DFT results

crystal, system, theory, remark, transition level above valence band of Si0.25Ge0.75 (+1/0) [eV]
O vacancy near the interface of SiO2 on Si0.25Ge0.75(001) at its own lattice constant, "4.0 Å into the amorphous SiO2 from interface 1, at a site bonded to 2 Si", r2SCAN meta-GGA, one site in one model; one charge is only metastable; the same calculation in HSE06 missed its lab check, -2.93